Calculated properties

According to HSE06, Zr$_8$AgAuIn$_2$ (C2/m) has an electronic density of states near the Fermi level (within about 0.4 eV) of 0.643 states/eV per atom. At the AM05 level, MgAu$_4$Sn (F$\bar{4}$3m) shows an electronic density of states near the Fermi level (within about 0.4 eV) of 0.396 states/eV per atom. According to r²SCAN+rVV10, MnMoS$_4$ (P2/m) has an electronic density of states near the Fermi level (within about 0.4 eV) of 0.411 states/eV per atom, a degree of spin polarisation around E$_F$ of 41.75 %, a maximum phonon frequency at Γ (simulation cell) of 362.1 1/cm and a maximum site-projected spin moment of 3.332 μB. At the PBEsol level, Mg$_2$AgPd$_2$Sn (C2/m) shows an electronic density of states near the Fermi level (within about 0.4 eV) of 0.304 states/eV per atom and a maximum phonon frequency at Γ (simulation cell) of 266.5 1/cm. At the OFR2 level, Ti$_7$MnGe$_4$ (C2/m) shows an electronic density of states near the Fermi level (within about 0.4 eV) of 0.715 states/eV per atom. According to HSE06, ScGaCo$_2$ (I4/mmm) has an electronic density of states near the Fermi level (within about 0.4 eV) of 0.172 states/eV per atom. According to LDA+SOC, Mn$_3$SnAs (P$\bar{4}$m2) has an electronic density of states near the Fermi level (within about 0.4 eV) of 0.967 states/eV per atom, a maximum site-projected spin moment of 3.054 μB and a largest absolute orbital contribution to an atom's magnetic moment of 0.034 μB. According to r²SCAN+rVV10, TiNb$_2$Ni$_3$ (P4/mmm) has an electronic density of states near the Fermi level (within about 0.4 eV) of 1.012 states/eV per atom.